| crystal | space group | system | method | result |
|---|---|---|---|---|
| RhAl | Pm-3m | Ca migration by the vacancy mechanism, on Rh's site, paired with a vacancy of Rh | r2SCAN | Bader atomic charge of calcium in the transition-state configuration 1.10 e; magnetic moment of Ca at the transition state 0 μ_B; saddle-point relaxation volume 16.7 Å³; shortest Ca-Al interatomic distance at the saddle point 2.71 Å; shortest Ca-Rh interatomic distance at the saddle point 2.94 Å |
| wurtzite gallium nitride | P63mc, #186 | F incorporated on the N sublattice adjacent to Ca incorporated on the Ga sublattice (FN–CaGa), charge +1, atom: Ca with 3 N at 2.21 to 2.24 Å and 1 F at 2.22 Å, part of the defect | r2SCAN | QTAIM atomic charge of Ca in the ground state 1.46 e |